Simulation summary

With r2SCAN-D4//ωB97X-D3(BJ), we obtain for gaseous Ru(OOH)F4 a doublet–quartet energy difference E(doublet) − E(quartet) of 8.8 kJ mol⁻¹.
Calculations on gaseous Ir(CH3O)3F3 with r2SCAN-D4//ωB97X-D3(BJ) (remark: the doublet is spin-contaminated, so the true gap may be twice this; strong spin-orbit coupling is left out) yield a doublet–quartet energy difference E(doublet) − E(quartet) of 19.7 kJ mol⁻¹.
Calculations on gaseous Co(CH3N(CH3)NH)Cl with PBE0-D3(BJ)//ωB97X-D3(BJ) yield a doublet–quartet energy difference E(doublet) − E(quartet) of 32.5 kJ mol⁻¹.